Calculated properties

Within harmonic transition-state theory on r2SCAN+rVV10//rev-vdW-DF2, SiI* + H* → HI* + Si* on NiSi$_{2}$ (111), Si-terminated surface (remark: the same calculation in rev-vdW-DF2 missed its lab check on barriers) is found to have a log10 of the forward rate constant in s⁻¹ at 200 °C, per site at unit coverages of 0.4, a log10 of the forward rate constant in s⁻¹ at 300 °C, per site at unit coverages of 2.5, a log10 of the forward rate constant in s⁻¹ at 400 °C, per site at unit coverages of 4.0 and a log10 of the backward rate constant in site⁻¹ s⁻¹ at 300 °C and unit coverages of 12.2.

Within harmonic transition-state theory on optB88-vdW//rev-vdW-DF2, the reaction NH* → H* + N* on Ru(0001) precovered with 9.8 NH per nm² (1.02 nm² cell) (remark: the same calculation in rev-vdW-DF2 missed its lab check on clean surfaces' barriers; the layer rearranges into a higher form than its reference, and a lower one may exist) is found to have a log10 k$_{fwd}$ (s⁻¹) at 200 °C of 2.2, a log10 k$_{fwd}$ (s⁻¹) at 300 °C of 4.2, a log10 k$_{fwd}$ (s⁻¹) at 400 °C of 5.6 and a log10 of the backward rate constant in site⁻¹ s⁻¹ at 300 °C and unit coverages of 6.7.

Within harmonic transition-state theory on r2SCAN+rVV10//rev-vdW-DF2, the surface reaction CH$_{3}$C(O)$_{2}$CHC(CH$_{2}$)O(ads) + O(ads) → CH$_{3}$C(O)$_{2}$CC(CH$_{2}$)O(ads) + OH(ads) on Rh(211) (remark: the same calculation in rev-vdW-DF2 missed its lab check on barriers; the slab's lower magnetic state isn't used) is found to have a log10 of the forward rate constant in s⁻¹ at 200 °C, per site at unit coverages of -3.7, a log10 of the forward rate constant in s⁻¹ at 300 °C, per site at unit coverages of -0.8, a log10 of the forward rate constant in s⁻¹ at 400 °C, per site at unit coverages of 1.3 and a log10 of the backward rate constant in site⁻¹ s⁻¹ at 300 °C and unit coverages of -2.3.

Cl atom transfer from adsorbed Al(CH$_{3}$)$_{3}$Cl to the Al-terminated RuAl(100) surface, leaving Al(CH$_{3}$)$_{3}$* was studied in harmonic transition-state theory on rev-vdW-DF2 (remark: this method missed its lab check on barriers; an adsorbate has partly split), where its log10 k$_{fwd}$ (s⁻¹) at 200 °C equals 12.1, its log10 k$_{fwd}$ (s⁻¹) at 300 °C equals 12.2 and its log10 k$_{fwd}$ (s⁻¹) at 400 °C equals 12.3.